First-principles data

With r²SCAN+rVV10, we obtain for a neutral Mn vacancy in TaMnPt2 [P4/mmm] (32-atom cell) an electronic density of states near the Fermi level (within about 0.4 eV) of 0.453 states/eV per atom, a spin polarisation in the vicinity of the Fermi level of -42.12 %, a total spin moment per cell of 12.87 μ_B and a maximum site-projected spin moment of 3.079 μ_B.